Within ωB97M-V//r²SCAN+rVV10, (tert-butyl)(dimethylamino)dimethylsilane adsorbed on a-SiO2 slab with 4.1 surface OH per nm² (simulation cell cross-section 1.45 nm²) (remark: not checked against measurements; one patch of a glass that a learned potential made; the slab has a lower form) is found to have a molecular adsorption energy, E(surface + molecule) − E(surface) − E(molecule) of -1.05 eV.